Computed values

formula & symmetry & case & method & remark & result \\
\hline
Cu$_{2}$Au$_{5}$ & C2/c & - & EAM (force field) & - & lowest optical phonon at the zone centre (negative if imaginary) 42.21 cm⁻¹ \\
SrSnF6 & Fm-3m & (001) surface, 17.5 Å film & r²SCAN & - & computed smallest direct gap 6.058 eV \\
Zn$_{3}$RuHf$_{4}$(110) & P4/mmm & 11.5 Å thin film & SG4 & - & work function 4.18 eV \\
Hg$_{8}$SeS$_{3}$Te$_{4}$ & C2 & - & ωB97X & doubtful: it includes the strain energy of another functional's geometry & energy of mixing from Hg2SeTe and Hg2STe in the I-42d structure 1.177 meV/atom \\
PtTi$_{10}$Sb$_{5}$ & I422 & neutral Ti antisite on the Sb site (TiSb) (next to 2 Pt and 8 Ti), 32-atom supercell & HISS & - & density of states within about 0.4 eV of the Fermi level 0.473 states/eV per atom \\
In$_{5}$As$_{3}$PSb & P1 & - & GFN1-xTB (tight binding) & - & volume 28.8 Å³ per atom \\
IrK$_{2}$Cl$_{2}$Br$_{4}$(001) & C2/m & 11.7 Å thin film & r²SCAN & - & mean distance to the nearest neighbour 2.598 Å; distance between the film's outermost nuclei 8.825 Å; shortest distance between two atoms 2.317 Å \\
A15 AuV$_{3}$ & - & - & DFT-LDA & - & density of states within about 0.4 eV of the Fermi level 1.455 states/eV per atom \\